Computed values

| Crystal | Symmetry | Case | Method | Result |
|---|---|---|---|---|
| tetragonal WPt2Ni | #139 | - | PBEsol | density of states within about 0.2 eV of the Fermi level 0.688 states/eV per atom; mean Fermi velocity 3.489 10⁵ m/s; shear modulus (Hill average) 129.4 GPa; Young's modulus (Hill average) 340.5 GPa; elastic constant C11 403.4 GPa; elastic constant C12 266.3 GPa |
| monoclinic CdInGaSe2Te2 | #5 | - | PET-OMat-S (machine-learned potential) | volume 32.4 Å³/atom |
| tetragonal Sc3Ru2Al | #123 | - | HSE06 | density of states within about 0.2 eV of the Fermi level 0.385 states/eV per atom |
| ZrCd3 | Pm-3m | neutral Cd-on-Zr antisite, 32-atom cell, Cd-rich | r2SCAN+D3(BJ)-ATM | defect formation energy 0.40 eV |
| Y6Zn5Sn | C2/m | - | r2SCAN-L | density of states within about 0.4 eV of the Fermi level 0.715 states/eV per atom |
| tetragonal TiV5Pt2 | #115 | - | PBEsol | volume 13.7 Å³/atom |
| monoclinic InGeTe3 | #11 | - | r2SCAN | lowest optical phonon at the zone centre (negative if imaginary) 16.47 cm⁻¹ |
| tetragonal CoPt9Cu2 | #123 | - | GAM | density of states within about 0.4 eV of the Fermi level 1.070 states/eV per atom; spin polarisation near the Fermi level -23.96 %; largest spin moment on one atom 2.193 μB |
| Ta5Cu4Ge4 | I4/m | - | r2SCAN+SOC | density of states within about 0.4 eV of the Fermi level 0.270 states/eV per atom |
| MgAuIn | P-62m | - | r2SCAN | lattice constant a 7.781 Å; lattice constant c 3.449 Å |
| LuZnSn2 | - | (100)-oriented film, thickness: approx. 8 Å | SG4 | work function 3.84 eV |
| rhombohedral ScGaN2 | #166 | (10-10) facet, 3.6 Å thick film | r2SCAN | surface energy 1.87 J/m2 |